compound & space group & case & method & calculated band gap [eV] \\
\hline
Ba3MoO6 & C2/m & +0.75% biaxial strain in the (001) plane & PBEsol & 1.99 \\